formula, space group, method, remark, Debye mean of the sound speeds [km/s], highest sound speed in any direction [km/s], lowest sound speed in any direction [km/s], acoustic impedance of a polycrystal [MRayl], least lattice thermal conductivity at 300 K by Cahill's model [W/(m K)]
Y2Te3, Fddd, r2SCAN meta-GGA, -, 2.26, 3.82, 1.84, 18.2, 0.38
S16 Te7 Ti1, R-3m, r2SCAN+D3, -, 2.10, 5.16, 1.33, 15.6, 0.51
In6Se7, P21/m, r2SCAN+rVV10, -, 2.07, 3.66, 1.60, 20.9, 0.44
Br24 Cl12 Cs12 Pb11 Zn1, P1, r2SCAN meta-GGA, -, 1.36, 2.72, 0.88, 11.0, 0.24
CuZn15Sn16Sb32, P-4, r2SCAN meta-GGA, "metallic, and in good metals electrons carry most of the heat", 2.29, 3.99, 1.67, 21.3, 0.43
Sc3Sb2Se, Immm, r2SCAN+rVV10, "metallic, and in good metals electrons carry most of the heat", 3.25, 5.79, 2.47, 27.5, 0.69
ordered MgSnSb1.875P0.125, C2, r2SCAN meta-GGA, -, 2.25, 4.05, 1.62, 17.4, 0.40
Cr1 Ge2, P6_222, r2SCAN meta-GGA, -, 3.13, 4.83, 2.71, 31.9, 0.84
Cu2SnSeS2, Imm2, r2SCAN+rVV10, -, 2.56, 4.95, 1.76, 23.9, 0.63
Cd1 Cu16 Fe7 Se32 Sn8, I-42m, r2SCAN meta-GGA, -, 2.30, 4.43, 1.55, 23.1, 0.54
La8 O24 Sc7 Y1, P-1, r2SCAN meta-GGA, -, 4.18, 7.01, 3.55, 39.8, 1.16
Cu1 F6 Sb1, Fm-3m, r2SCAN meta-GGA, -, 2.28, 5.23, 1.64, 17.8, 0.70
C16 Sc1 Ta8 Ti7, P-1, r2SCAN meta-GGA, "metallic, and in good metals electrons carry most of the heat", 5.25, 7.95, 4.61, 75.5, 1.48
Al4 Gd1 Mn1, Pmma, r2SCAN meta-GGA, "metallic, and in good metals electrons carry most of the heat", 3.99, 6.26, 3.17, 29.3, 0.94
MnP-type RhSi, -, r2SCAN meta-GGA, "metallic, and in good metals electrons carry most of the heat", 4.01, 7.48, 2.83, 52.9, 1.13
K2TeS3, P21/c, r2SCAN+rVV10, -, 1.96, 3.72, 1.40, 8.6, 0.37
TiAl2Si, I-4m2, r2SCAN meta-GGA, "metallic, and in good metals electrons carry most of the heat", 5.81, 9.11, 4.63, 31.3, 1.33
Cr8 Cu7 Mn1 O32, P-1, r2SCAN+U, -, 3.36, 7.70, 2.71, 23.6, 1.09
Mg7 O32 Pb1 Sc16, P-43m, r2SCAN meta-GGA, -, 4.77, 8.27, 3.77, 31.1, 1.33
zircon ScVO4, -, r2SCAN meta-GGA, -, 3.87, 9.15, 2.64, 29.3, 1.24
In1 Mo3 Te3, P6_3/m, r2SCAN+rVV10, "metallic, and in good metals electrons carry most of the heat", 1.94, 5.21, 1.40, 23.7, 0.43
Pb2O3, P21/c, r2SCAN+rVV10, -, 2.19, 4.03, 1.63, 37.2, 0.65
PbMg26Se27, Fm-3m, r2SCAN meta-GGA, -, 3.52, 5.36, 3.14, 23.3, 0.78